DFT results

Calculations on the silicon vacancy (VSi) in ordered Ge₀.₃₁₂₅Si₀.₆₈₇₅ (Cm) (at (1.0, 0, 0.5), Wyckoff 2a) with HSE06 yield an ε(0/-) − E_v of 0.59 eV, an E_c − ε(0/-) of 0.46 eV, an ε(-/2-) − E_v of 0.89 eV and an E_c − ε(-/2-) of 0.16 eV.